First-principles data

When Ta3VMn4Co8 (Pm-3m, #221) (+1% biaxial strain in the (111) plane) is calculated with PBEsol, the density of states within about 0.4 eV of the Fermi level is 0.775 states/eV per atom, the spin polarisation near the Fermi level is 23.61 %, the largest spin moment on one atom is 3.242 μB, the energy relative to the unstrained cell is 3.092 meV/atom and the mean in-plane stress, positive in tension is 4.003 GPa. When Ti3Fe4Sn (P4/mmm) is calculated with PBEsol, the reflectance at 589 nm is 58.46 % and the refractive index at 193 nm is 1.259. When In8N3As4Sb (P3m1, #156) is calculated with TM (remark: doubtful: it includes the strain energy of another functional's geometry), the energy of formation is 0.14 eV/atom. We ran LDA on SO2Cl2 (Fdd2) (remark: doubtful: it includes the strain energy of another functional's geometry) and found that its energy of formation is -1.00 eV/atom. When Ta4ReTe10 (Cm) is calculated with r2SCAN, the calculated band gap is 0.00 eV. We ran PBEsol on Sr4Al5La (P4/mmm) and found that its energy of formation is -0.14 eV/atom. When GdAuGe (P63/mmc) is calculated with PET-OMat-S (machine-learned potential), the volume is 22.1 Å³/atom. We ran HSE06+D3(BJ) on AsOF (P21, #4) and found that its calculated smallest direct gap is 5.648 eV.